DFT results

three-step thermal ALD of CoSi from successive exposures of Co/Si-terminated CoSi(100) to (η⁵-C5H5)Co(CO)2, SiHCl3 and H2 (doses: 10 Pa for 2 s then 100 Pa for 10 s then 100 Pa for 10 s, with 5 s purges) was studied in a mean-field microkinetic model on rev-vdW-DF2 (worse than guessing on published processes) (remark: this model missed its lab check; growth from the precursor alone may be false; the model has no sink for the precursor's carbon, so any that stays limits growth; some by-products' volatility is assumed; no growth of CoSi, with solid C favoured; that may be false, as this functional puts deposition too far uphill), where its net Co GPC at 200 °C equals 0.00 atoms/nm² and its net Si GPC at 200 °C equals 0.00 atoms/nm².